DFT results

[r²SCAN] Ge-substituted GaP (F-43m, P-site dopant fraction 6.25%, dopant concentration 1.5×10²¹ cm⁻³), neutral dopants in a periodic supercell, undoped r2SCAN lattice parameters, without SOC (remark: not checked against measurements): spectral weight of the unfolded band at the Fermi surface = 64 %, germanium admixture in the band at the Fermi energy = 15 %, host band weight on the substitution site before doping (at the Fermi surface) = 4.5 %